Computed values

VInSe2 (P-6m2) (+0.75% [0001]/[1-100] shear strain) was studied in DFT-r2SCAN, where its DOS within ~0.2 eV of EF equals 0.553 states/eV per atom, its mean magnitude of the group velocity on the Fermi surface equals 3.576 10⁵ m/s, its strain energy Es equals 0.050 meV per atom and its shear stress equals 0.096 GPa. PdSbAs (Pmn21) (+1.6% biaxial strain in the (001) plane, other dimensions held) was studied in DFT-r2SCAN, where its DOS within ~0.2 eV of EF equals 0.376 states/eV per atom, its strain energy Es equals 7.759 meV per atom and its mean in-plane stress σ∥ (positive = tensile) equals 3.518 GPa.